DFT results

clean W(110), reaction [C2H5S]* + HfCl4 → Cl* + [C2H5S]HfCl3 at a full inhibitor layer of diethyl disulfide (bound by Et2S2 → 2 C2H5S*; 2.7 per nm²), 1.48 nm² surface unit cell, gas-phase pressure of 10 Pa; transition-state theory on r2SCAN+rVV10 (remark: not checked against measurements; with estimated vibrations); log10 of the pre-exponential factor for product desorption in s⁻¹ at 250 °C 20.1